Computed values

amorphous InGaZnO4 generated with a cooling rate of 270 K/ps, O atom (bonded to 3 In and 1 Ga at 1.87 to 2.20 Å), defect-free quenched configuration #4 | HSE06 on r2SCAN geometries (remark: such values missed their lab check; a learned potential made the glass) | ¹⁷O quadrupolar coupling constant C_Q: -1.66 MHz
SiCl2N(CH3)2* dissociation to SiClN(CH3)2* + Cl* on Ni-terminated δ-Ni2Si(100) (cell axes ordered b < a < c) | optB88-vdW//rev-vdW-DF2 (remark: the same calculation in rev-vdW-DF2 missed its lab check) | reaction barrier measured from the adsorbed reactant: 0.32 eV
non-crystalline Al2O3 with 7.2 surface OH groups per square nanometer, reaction PH2(tBu) → PH(tBu)* + H* (PH2(tBu) = (tert-butyl)phosphine), 1.11 nm² supercell | HSE06-D3(BJ)//r2SCAN+rVV10 (remark: not checked against measurements; one patch of a glass that a learned potential made; the slab has a lower form) | energy of the adsorbed products relative to the separated reactants: 1.26 eV
Y-doped wurtzite GaN with Y on 8.33% of cation sites, (0001) film, +1% biaxial strain, one Ga44Y4N48 SQS, single-domain | DFT-LDA (remark: not checked against measurements) | e33: 1.34 C/m2 | e31: -0.46 C/m2 | e15: -0.28 C/m2 | e31,f: -0.91 C/m2
germanium, P–F complex (P_Ge–F_i), at the measured lattice, charge 0, atom: F with 4 Ge at 2.06 to 2.52 Å, part of the defect | HSE06 ΔSCF on r2SCAN geometries (remark: such values missed their lab check, which had only other elements; one k-point can split like atoms by about 0.3 eV) | F 1s core-level binding energy shift relative to interstitial F in charge state -1: 0.85 eV
Al in Fm-3m, slip by 1/6[11-2] on (111), under 2% compressive biaxial strain in the plane | LDA on r2SCAN geometries (remark: not checked against measurements) | unstable stacking fault energy γ_usf with relaxation only normal to the slip plane: 169 mJ/m² | γ-surface energy at the full slip vector, atoms relaxed only perpendicular to the slip plane: 131 mJ/m²
hydrogenated amorphous silicon nitride (SiN:H) with 20% H (modelled as Si44N62H26), reaction Si-N + H2O → Si-OH + H-N of one molecule with one Si-N bond, at one 1.74 Å bond picked for a low transition state, with the attacked Si bonded to 4 N, and the leaving N to 1 H and 2 Si at angles of 115° and 124° to the bond | PBE0-D3(BJ) on r2SCAN+rVV10 geometries (remark: the glass is a bond-switching model) | theoretical band gap at Γ of the host cell before the molecule is added: 6.19 eV | theoretical Γ–Γ gap of the periodic cell at the reactant-complex geometry: 5.90 eV
amorphous indium gallium zinc oxide with an atomic ratio of In:Ga:Zn = 2:1:1, O atom (bonded to 1 In, 1 Ga and 1 Zn at 1.83 to 2.08 Å) (the higher in coupling of 2 such), defect-free quenched configuration #5 | LAK on r2SCAN geometries (remark: such values missed their lab check; a learned potential made the glass) | ¹⁷O quadrupolar coupling constant C_Q: 4.94 MHz
CH3CCH/Ir(111) | rev-vdW-DF2 (remark: this method missed its lab check on binding energies) | adsorption Gibbs free energy ΔG_ads(T, p) at T = 200 °C and p = 10 Pa, harmonic approximation: -1.71 eV | adsorption Gibbs free energy ΔG_ads(T, p) at T = 300 °C and p = 10 Pa, harmonic approximation: -1.44 eV | adsorption Gibbs free energy ΔG_ads(T, p) at T = 400 °C and p = 10 Pa, harmonic approximation: -1.17 eV
gaseous NbCl4(OH2), name: aquatetrachloroniobium | ωB97M-V//ωB97X-D3(BJ) (remark: not checked against measurements) | adiabatic ionization energy: 7.63 eV
antiperovskite Sc3SnC, r2SCAN-relaxed structure | LAK | average carrier speed at the Fermi level: 3.79 ×10⁵ m/s
mitrofanovite Pt3Te4 in R-3m, r2SCAN-relaxed structure | r2SCAN meta-GGA (remark: without dispersion, so weakly bound layers or chains may lie too far apart) | a-axis ρ₀λ figure of merit in the constant-mean-free-path approximation: 17.0 ×10⁻¹⁶ Ω m² | ρλ along the c axis at constant λ: 47.1 ×10⁻¹⁶ Ω m² | ρλ product (constant mean free path, from the direction-averaged conductivity): 21.6 ×10⁻¹⁶ Ω m²
Rh monomer on bare TaC(100) | transition-state theory on rev-vdW-DF2 with r2SCAN+rVV10's prefactor (remark: the same calculation in r2SCAN+rVV10 missed its lab check on barriers) | surface-diffusion hop rate per path, lowest-barrier direction, 25 °C: 300000 s⁻¹ | surface-diffusion hop rate per path, lowest-barrier direction, 100 °C: 5.1e+06 s⁻¹ | surface-diffusion hop rate per path, lowest-barrier direction, 250 °C: 1.3e+08 s⁻¹ | surface-diffusion hop rate per path, lowest-barrier direction, 400 °C: 7.9e+08 s⁻¹
initially clean Cu(111) after adsorption of 18.2 Br atoms per nm², removal of one surface atom as CuBr2(g), 0.66 nm² surface cell | r2SCAN+rVV10 (remark: not checked against measurements; a rebuilt layer, which a real surface needn't reach; an upper bound) | ΔE_removal at the most favorable site found, with any ligands drawn from the surface: 1.55 eV
YAu2Si2 in I4/mmm, r2SCAN structure | r2SCAN + spin-orbit coupling | a-axis ρ₀λ figure of merit in the constant-mean-free-path approximation: 18.5 ×10⁻¹⁶ Ω m² | ρλ along the c axis at constant λ: 15.9 ×10⁻¹⁶ Ω m² | ρλ product (constant mean free path, from the direction-averaged conductivity): 17.6 ×10⁻¹⁶ Ω m²
Cl/Si0.5Ge0.5(100)-(2×1) (two Cl per dimer, one on each atom), reaction Cl* + GeH4 → H* + GeH3Cl, 1.22 nm² supercell | r2SCAN+rVV10 (remark: one random arrangement of the alloy) | d(H–Ge) of the new bond in the product: 1.53 Å
bare Ru(0001), reaction [C6H17N2Si]* + Ti(NMe2)4 → NMe2* + [C6H17N2Si]Ti(NMe2)3* (Ti(NMe2)4 = tetrakis(dimethylamido)titanium) at a full inhibitor layer of bis(dimethylamino)dimethylsilane (bound by SiMe2(NMe2)2 → SiC6H17N2* + ½ H2; 1.9 per nm²), 1.57 nm² cell, gas at 10 Pa | transition-state theory on r2SCAN+rVV10 (remark: not checked against measurements; from a constrained structure, not a true saddle; with estimated vibrations) | base-10 logarithm of the Arrhenius A factor for reaction from the adsorbed precursor state in s⁻¹ at 250 °C: 8.1 | log10[k(250 °C)/s⁻¹] for the adsorbed precursor state reacting: -19.1
molybdenum monophosphide in P-6m2, isolated [0001] nanowire with a diameter of 0.48 nm, made, 4 atoms per unit cell, composition Mo2P2 | RPBE on rescaled r2SCAN geometries (remark: partly reconstructed from the ideal cut) | smearing-broadened DOS(EF) for an in-gap Fermi level: 0.0022 states/(eV atom)
O interstitial in amorphous In-Ga-Zn-O (In:Ga:Zn = 3:1:1), charge 0, as a peroxide ion, with O bonded to Ga at 1.95 Å, Zn at 2.14 Å, In at 2.30 Å, and O bonded to Zn at 2.09 Å, In at 2.26 Å, In at 2.43 Å | r2SCAN meta-GGA (remark: a learned potential made the glass) | oxygen–oxygen bond length: 1.470 Å | largest harmonic vibrational wavenumber with only the defect atoms free to move: 875 1/cm | mean Bader charge on those oxygen atoms: -0.72 e
gaseous HfCl3(NEtMe), name: trichloro(ethylmethylamido)hafnium | binary-encounter-Bethe (BEB) theory on Hartree-Fock orbitals with an ωB97M-V threshold (remark: not checked against measurements; Hartree-Fock's electronic state may differ from DFT's) | peak total electron-impact ionisation cross-section: 22.2 Å² | peak position of the electron-impact ionization cross section: 74 eV
α-cristobalite SiO2(101) with 2.4 OSiMe3 and 2.4 OH per nm², surface Si atom (bonded to O and 2 C, and to F of the adsorbate; 1.3 Å below the adsorbate-free surface's top heavy atom) beside reacted NF3 (split into CH3F2N (with CH3 from the slab, with no bond to the surface) and F (on Si)), coverage 0.61 per nm² | r2SCAN+rVV10 (remark: one of several forms of this termination; other products may be lower) | bond length d(Si-O): 1.65 Å | shortest Si–C bond length: 1.84 Å | maximum Si–C bond length: 1.85 Å | r(Si_surf–F_ads): 1.60 Å
*MoOCl3 → *MoCl3 + *O on Mo3Si(110) (Si-terminated) | optB88-vdW//rev-vdW-DF2 (remark: the same calculation in rev-vdW-DF2 missed its lab check; the barrier may be too low, as DFT didn't follow the whole path) | reaction barrier measured from the adsorbed reactant: 0.64 eV | transition-state energy referenced to the vapour-phase reactant: -2.54 eV
hydroxylated (-111) surface of monoclinic HfO2 with 2.3 terminal and 2.3 bridging OH groups per nm², Ru atom (in C7H9Ru; bonded to 5 C, and to 3 O and Hf of the surface) of the adsorbed product of the step O-H* + Ru(EtCp)2 → O-Ru(EtCp)* + EtCpH, θ = 0.76 nm⁻² | r2SCAN+rVV10 (remark: the product may have lower forms) | shortest Ru–C bond length: 2.14 Å | maximum Ru–C bond length: 2.15 Å | closest Ru–O contact distance to the surface: 2.10 Å | maximum bond length r_max(Ru–O_surf): 2.25 Å | r(Ru_ads–Hf_surf): 2.83 Å | vertical offset Δz from the highest non-H atom of the pre-adsorption surface: 0.2 Å
the bcc Mo(001) / Al-terminated θ-CuAl2(001) junction, listed from the bottom up, matched at 4:1 surface cells, strained by up to 2.5%, each crystal's close-packed rows turned from the last one's by 45° | DFT (PBEsol) (remark: the same calculation in r2SCAN missed its lab check; an idealized interface) | work of adhesion of CuAl2 on Mo: 4.61 J/m2
amorphous phase of Sc2O3, reaction Sc-O + H2O → Sc-OH + H-O of one molecule with one Sc-O bond, product state at one 2.02 Å bond chosen for a low-energy transition state, attacked Sc bonded to 6 O, leaving O bonded to 3 Sc at 98° and 123° to that bond | r2SCAN+rVV10 (remark: a learned potential made the glass; other bonds change too; the attacked bond doesn't fully break) | net Bader charge of the scandium atom under attack: 2.06 e | Bader effective charge of the departing O atom: -1.35 e | partial charge (Bader) on the molecule's O: -1.34 e | Bader charge of the transferred hydrogen: 0.63 e
the gas-phase dissociation PCl2(NEt2) → PCl(NEt2) + Cl | r2SCAN-D4//ωB97X-D3(BJ) (remark: not checked against measurements) | energy required to break the bond at T = 0 K: 3.44 eV
Pca2₁ HfO2 with 3.12% Mg on cation sites, compensated by vacancies on 1.56% of O sites, (001) film, +1% biaxial strain, one Hf31MgO63 SQS, lowest-barrier unconstrained switching path found, 32 f.u. | r2SCAN+rVV10 (remark: not checked against measurements; the path passes a structure below both polar states) | polarization switching barrier: 34.4 meV per formula unit
bare W(110) versus amorphous Si3N4 with surface densities of 4.3 nm⁻² NH2 and 4.3 nm⁻² NH, initial uptake of MoOF4 after the inhibitor (dimethylamino)trimethylsilane (100 Pa; a full layer wherever it stays), P_prec = 10 Pa | transition-state theory on r2SCAN+rVV10 (no better than guessing on published processes) (remark: this method missed its lab check on sticking probabilities; first steps on ideal surfaces, not a film's selectivity; one patch of a glass that a learned potential made; the slab has a lower form; this approach missed its lab check on selectivity; uptake on W(110) may be too low) | base-10 logarithm of the uptake rate on W(110) relative to Si3N4 at 250 °C: 0.0
interstitial H in the subsurface of Al/Rh-terminated RhAl(110), H coverage 10.6 atoms/nm² (8 per cell), most weakly bound atom at its most stable site 2.15–4.3 Å below the surface, the rest staying adsorbed | RPBE on rescaled rev-vdW-DF2 geometries (remark: the same calculation in rev-vdW-DF2 missed its lab check on pure metals) | energy with respect to surface-adsorbed H: 1.35 eV
H3O⁺-assisted hydrolysis of YCl2(H2O)–OY(OH)2(H2O) (a cluster mimicking Y2O3) at the Y–O bond in water, hydrolytic pathway, 1 M etchant, 3 added explicit waters | ωB97M-V/SMD//B3LYP-D4 (remark: this method missed its lab check; includes the metal's uptake of water; the metal may hold too few waters; forms with a further bridge, which can be much lower, were left out) | Gibbs energy change ΔG for forming the prereaction complex from the separated reactants at 25 °C: -163.9 kJ mol⁻¹ | Gibbs energy of activation Δ‡G from separated reactants (yttrium–oxygen bond cleavage, T = 25 °C): -104.7 kJ mol⁻¹ | Gibbs free energy change from the separated reactants to the product complex at 25 °C: -108.8 kJ mol⁻¹
SiO2 film on the Si(110) substrate, O atom (bonded to 2 Si at 1.63 to 1.67 Å with an angle of 127°; 3.3 Å from the defect's centre; 0.9 Å into the amorphous SiO2 from the interface) at a Si dangling bond (backed by three Si, a centre of the Pb family) (charge 0; spin moment 1 μB; 0.9 Å into the Si from the interface) in a stack | HSE06 ΔSCF (remark: atoms' shifts narrowly missed their lab check; one small model of the interface; the mean of any spin-split line) | EB(O 1s, with defect) − EB(O 1s, same atom without defect): 0.00 eV
β-Si3N4 in P63/m, H on N's site, 2c (on the threefold axis) N site, neutral, H relaxed off the site, 1e20 defects/cm³, 300 K, relaxation-time approximation | PBEsol (partly with r2SCAN force constants) + T-matrix and Boltzmann transport (remark: the same calculation in r2SCAN missed its lab check; this method makes the pure crystal's conductivity far too high; rough, as an atom is too loosely held to be harmonic) | phonon frequency at 50% thermal conductivity accumulation: 3.9 THz | MFP at the 50% point of the phonon thermal conductivity accumulation function: 72 nm